DFT results

Crystal, Case, Method, Remark, Initial-state In 1s binding-energy shift (relative to its element's mean in the defect-free film) [eV], Initial-state In 1s binding-energy shift (relative to the same atom without the defect) [eV]
amorphous In-Ga-Zn oxide (In:Ga:Zn = 4:2:3), "In atom (neighbours O at 2.06, 2.10, 2.11, 2.11 and 2.28 Å; nearest metal Zn at 2.99 Å; 2.26 Å from the defect) at an O vacancy (charge +2; the missing O was bonded to 4 In; nearest metals In at 2.3 Å, In at 2.5 Å, In at 2.6 Å, Zn at 3.2 Å and In at 3.4 Å)", r2SCAN, "not checked against measurements; a learned potential made the glass; without the cell's charged background, about 0.2 eV higher per unit of positive charge; with the core hole its sign may differ", -0.09, 0.33
amorphous In-Ga-Zn oxide (In:Ga:Zn = 5:1:6), "In atom (with a share of the trapped electrons; neighbours O at 2.08, 2.20, 2.24 and 2.25 Å; nearest metal Zn at 2.71 Å; 2.08 Å from the defect) at an O vacancy (charge 0; the missing O was bonded to 3 In and 1 Zn; nearest metals Zn at 1.6 Å, In at 2.1 Å, In at 2.3 Å, In at 2.8 Å and In at 2.9 Å)", r2SCAN, not checked against measurements; a learned potential made the glass; with the core hole its sign may differ, 0.01, 0.07
amorphous In-Zn oxide (In:Zn = 1:2), "In atom (bonded to 5 O; 3.84 Å from the defect) at two interstitial H from a split H2 (charge 0; as one H on metal and a hydroxyl; the metals nearest to either H are Zn at 1.6 Å, Zn at 2.4 Å, Zn at 2.4 Å, Zn at 2.5 Å and In at 2.6 Å)", r2SCAN, not checked against measurements; a learned potential made the glass; with the core hole its sign may differ, 0.18, 0.05
a-InGaZnO (In:Ga:Zn = 1:4:1), "In atom (bonded to 5 O; to 6 O without the defect; 2.32 Å from the defect) at an O vacancy (charge 0; the missing O was bonded to 1 In, 2 Ga and 1 Zn; nearest metals Ga at 1.5 Å, Zn at 1.8 Å, In at 2.3 Å, Ga at 2.8 Å and Zn at 3.1 Å)", r2SCAN, not checked against measurements; a learned potential made the glass; with the core hole its sign may differ, 0.22, 0.25
a-InGaZnO (In:Ga:Zn = 3:1:1), "In atom (bonded to 6 O; 3.68 Å from the defect) at an O vacancy (charge +2; the missing O was bonded to 2 In and 1 Ga; nearest metals Ga at 2.1 Å, In at 2.2 Å, In at 2.3 Å, In at 3.2 Å and Zn at 3.3 Å)", r2SCAN, "not checked against measurements; a learned potential made the glass; includes a lasting rearrangement of the glass; without the cell's charged background, about 0.2 eV higher per unit of positive charge; with the core hole its sign may differ", -0.20, -0.11
amorphous In-Ga oxide (In:Ga = 3:1), "In atom (bonded to 6 O; 3.02 Å from the defect) at interstitial H (charge -1; as H on metal; nearest metals Ga at 1.6 Å, Ga at 2.9 Å, In at 2.9 Å, In at 3.0 Å and Ga at 3.2 Å)", r2SCAN, "not checked against measurements; a learned potential made the glass; usually not the lowest form at this charge; without the cell's charged background, about 0.2 eV higher per unit of positive charge; with the core hole its sign may differ", -0.16, 0.00
a-InGaZnO (In:Ga:Zn = 4:1:1), "In atom (bonded to 6 O; 3.89 Å from the defect) at an O vacancy (charge +2; the missing O was bonded to 3 In and 1 Ga; nearest metals Ga at 2.3 Å, In at 2.6 Å, In at 2.6 Å, In at 2.6 Å and Zn at 2.7 Å)", r2SCAN, "not checked against measurements; a learned potential made the glass; without the cell's charged background, about 0.2 eV higher per unit of positive charge; with the core hole its sign may differ", -0.11, -0.10
amorphous In-Zn oxide (In:Zn = 2:1), "In atom (bonded to 5 O; to 6 O without the defect; 3.94 Å from the defect) at an O vacancy (charge +2; the missing O was bonded to 3 In and 1 Zn; nearest metals In at 2.3 Å, Zn at 2.4 Å, In at 2.7 Å, In at 2.8 Å and In at 3.0 Å)", r2SCAN, "not checked against measurements; a learned potential made the glass; includes a lasting rearrangement of the glass; without the cell's charged background, about 0.2 eV higher per unit of positive charge; with the core hole its sign may differ", -0.28, 0.14
a-InGaZnO (In:Ga:Zn = 2:1:1), "In atom (bonded to 6 O; 3.62 Å from the defect) at an O vacancy (charge 0; the missing O was bonded to 1 In and 2 Ga; nearest metals In at 1.6 Å, Ga at 1.7 Å, Ga at 2.2 Å, Zn at 3.4 Å and Zn at 3.5 Å)", r2SCAN, not checked against measurements; a learned potential made the glass; with the core hole its sign may differ, 0.30, 0.03
a-InGaZnO (In:Ga:Zn = 2:1:3), "In atom (bonded to 5 O; to 6 O without the defect; 2.44 Å from the defect) at an O vacancy holding one H (charge +1; as H on metal; the missing O was bonded to 4 In; nearest metals In at 2.1 Å, In at 2.2 Å, In at 2.4 Å, In at 2.7 Å and Zn at 3.0 Å)", r2SCAN, "not checked against measurements; a learned potential made the glass; without the cell's charged background, about 0.2 eV higher per unit of positive charge; with the core hole its sign may differ", 0.58, 0.49
amorphous In-Zn oxide (In:Zn = 1:5), "In atom (bonded to 5 O; 3.58 Å from the defect) at an O vacancy (charge +2; the missing O was bonded to 4 Zn; nearest metals Zn at 1.9 Å, Zn at 2.2 Å, Zn at 2.5 Å, Zn at 2.5 Å and Zn at 3.3 Å)", r2SCAN, "not checked against measurements; a learned potential made the glass; without the cell's charged background, about 0.2 eV higher per unit of positive charge; with the core hole its sign may differ", 0.20, 0.08
non-crystalline In2O3, "In atom (bonded to 5 O; 3.50 Å from the defect) at an O vacancy (charge +2; the missing O was bonded to 3 In; nearest metals In at 2.3 Å, In at 2.3 Å, In at 2.6 Å, In at 3.0 Å and In at 3.5 Å)", r2SCAN, "not checked against measurements; a learned potential made the glass; includes a lasting rearrangement of the glass; without the cell's charged background, about 0.2 eV higher per unit of positive charge; with the core hole its sign may differ", 0.40, -0.10
a-InGaZnO (In:Ga:Zn = 3:2:1), "In atom (neighbours O at 2.06, 2.13, 2.25 and 2.54 Å; H at 1.71 Å; nearest metal Zn at 3.05 Å; 1.71 Å from the defect) at an O vacancy with one H 2.8 Å away (charge -1; as H on metal; the missing O was bonded to 4 In; the metals nearest to the vacant site are In at 1.7 Å, In at 2.0 Å, In at 2.2 Å, In at 2.4 Å and Ga at 3.4 Å)", r2SCAN, "not checked against measurements; a learned potential made the glass; it may ionize in a larger cell; metals trap two of the electrons, and in HSE06 such forms are almost never as stable as charge +1; without the cell's charged background, about 0.2 eV higher per unit of positive charge; with the core hole its sign may differ", 0.03, -0.07
amorphous In-Ga oxide (In:Ga = 2:1), "In atom (bonded to 5 O; to 6 O without the defect; 2.55 Å from the defect) at an O vacancy (charge +2; the missing O was bonded to 2 In and 1 Ga; nearest metals Ga at 2.0 Å, In at 2.3 Å, In at 2.6 Å, Ga at 2.9 Å and Ga at 3.7 Å)", r2SCAN, "not checked against measurements; a learned potential made the glass; without the cell's charged background, about 0.2 eV higher per unit of positive charge; with the core hole its sign may differ", 0.14, 0.32
amorphous In-Zn oxide (In:Zn = 1:1), "In atom (bonded to 6 O; 3.76 Å from the defect) at an O vacancy with one H 4.6 Å away (charge -1; as H on metal; the missing O was bonded to 3 In and 1 Zn; the metals nearest to the vacant site are In at 1.7 Å, In at 2.3 Å, In at 2.5 Å, In at 2.5 Å and Zn at 3.5 Å)", r2SCAN, "not checked against measurements; a learned potential made the glass; it may ionize in a larger cell; metals trap two of the electrons, and in HSE06 such forms are almost never as stable as charge +1; without the cell's charged background, about 0.2 eV higher per unit of positive charge; with the core hole its sign may differ", -0.14, -0.01
non-crystalline InGaZnO4, "In atom (bonded to 5 O; 3.80 Å from the defect) at interstitial H (charge +1; as a hydroxyl; nearest metals Ga at 2.5 Å, Ga at 2.5 Å, In at 2.8 Å, In at 2.8 Å and Ga at 3.2 Å)", r2SCAN, "not checked against measurements; a learned potential made the glass; includes a lasting rearrangement of the glass; without the cell's charged background, about 0.2 eV higher per unit of positive charge; with the core hole its sign may differ", -0.03, -0.17
a-InGaZnO (In:Ga:Zn = 2:3:1), "In atom (bonded to 7 O; to 6 O without the defect; 3.33 Å from the defect) at an O vacancy with one H 6.0 Å away (charge -1; as H on metal; the missing O was bonded to 1 In and 2 Ga; the metals nearest to the vacant site are In at 2.0 Å, Zn at 2.3 Å, Ga at 2.5 Å, Ga at 3.0 Å and In at 3.1 Å)", r2SCAN, "not checked against measurements; a learned potential made the glass; it may ionize in a larger cell; metals trap two of the electrons, and in HSE06 such forms are almost never as stable as charge +1; without the cell's charged background, about 0.2 eV higher per unit of positive charge; with the core hole its sign may differ", 0.06, -0.08
amorphous In-Ga oxide (In:Ga = 1:2), "In atom (bonded to 6 O; to 5 O without the defect; 3.37 Å from the defect) at an O vacancy (charge +2; the missing O was bonded to 3 Ga; nearest metals Ga at 2.1 Å, Ga at 2.4 Å, Ga at 2.5 Å, In at 3.2 Å and Ga at 3.3 Å)", r2SCAN, "not checked against measurements; a learned potential made the glass; without the cell's charged background, about 0.2 eV higher per unit of positive charge; with the core hole its sign may differ", -0.29, 0.04
a-InGaZnO (In:Ga:Zn = 2:1:2), "In atom (bonded to 6 O; 3.81 Å from the defect) at interstitial H (charge -1; as a hydroxyl; nearest metals Zn at 2.6 Å, Zn at 2.7 Å, In at 2.7 Å, Ga at 3.0 Å and Zn at 3.2 Å)", r2SCAN, "not checked against measurements; a learned potential made the glass; it may ionize in a larger cell; metals trap two of the electrons, and in HSE06 such forms are almost never as stable as charge +1; includes a lasting rearrangement of the glass; without the cell's charged background, about 0.2 eV higher per unit of positive charge; with the core hole its sign may differ", -0.11, -0.16
a-InGaZnO (In:Ga:Zn = 10:1:1), "In atom (bonded to 6 O; 3.81 Å from the defect) at interstitial H (charge -1; as H on metal; nearest metals Zn at 1.8 Å, In at 1.9 Å, In at 2.9 Å, In at 3.3 Å and In at 3.4 Å)", r2SCAN, "not checked against measurements; a learned potential made the glass; the structure isn't a minimum in HSE06; usually not the lowest form at this charge; without the cell's charged background, about 0.2 eV higher per unit of positive charge; with the core hole its sign may differ", -0.52, -0.18
amorphous In-Ga oxide (In:Ga = 1:1), "In atom (bonded to 6 O; 3.06 Å from the defect) at interstitial H (charge -1; as H on metal; nearest metals In at 1.8 Å, In at 2.1 Å, In at 3.1 Å, Ga at 3.3 Å and Ga at 3.3 Å)", r2SCAN, "not checked against measurements; a learned potential made the glass; usually not the lowest form at this charge; includes a lasting rearrangement of the glass; without the cell's charged background, about 0.2 eV higher per unit of positive charge; with the core hole its sign may differ", 0.11, 0.09
amorphous In-Ga oxide (In:Ga = 1:5), "In atom (neighbours O at 2.12, 2.14, 2.14, 2.16, 2.22 and 2.43 Å; nearest metal Ga at 3.09 Å; 3.91 Å from the defect) at interstitial H (charge +1; as a hydroxyl; nearest metals Ga at 2.5 Å, Ga at 2.6 Å, In at 2.8 Å, Ga at 2.8 Å and Ga at 2.8 Å)", r2SCAN, "not checked against measurements; a learned potential made the glass; includes a lasting rearrangement of the glass; without the cell's charged background, about 0.2 eV higher per unit of positive charge; with the core hole its sign may differ", -0.39, 0.18
a-InZnO (In:Zn = 1:3), "In atom (bonded to 5 O; to 6 O without the defect; 2.75 Å from the defect) at two interstitial H from a split H2 (charge 0; as one H on metal and a hydroxyl; the metals nearest to either H are Zn at 1.6 Å, Zn at 1.7 Å, Zn at 2.5 Å, Zn at 2.5 Å and In at 2.7 Å)", r2SCAN, not checked against measurements; a learned potential made the glass; includes a lasting rearrangement of the glass; with the core hole its sign may differ, -0.04, -0.11
a-InGaZnO (In:Ga:Zn = 1:3:2), "In atom (bonded to 5 O; 2.82 Å from the defect) at interstitial H (charge -1; as a hydroxyl; nearest metals Ga at 2.4 Å, Ga at 2.7 Å, Ga at 2.7 Å, Zn at 2.7 Å and Zn at 2.7 Å)", r2SCAN, "not checked against measurements; a learned potential made the glass; metals trap two of the electrons, and in HSE06 such forms are almost never as stable as charge +1; includes a lasting rearrangement of the glass; without the cell's charged background, about 0.2 eV higher per unit of positive charge; with the core hole its sign may differ", 0.26, 0.15